DFT (PBEsol) gives L12 Ni₃Pt a formation energy of -0.1 eV atom⁻¹.